Crystal  Space group  System  Method  Result
Hf0.1Ti0.9S3  P2_1/m  random-alloy phase  r²SCAN+rVV10  mean nearest neighbour distances (Hf–S) 2.60 Å; mean nearest neighbour distances (Ti–S) 2.52 Å
Ba0.375Sr0.625Cu2O2  I4_1/amd  random-alloy phase  DFT (r2SCAN)  mean nearest neighbour distances (Ba–O) 2.79 Å; mean nearest neighbour distances (Sr–O) 2.64 Å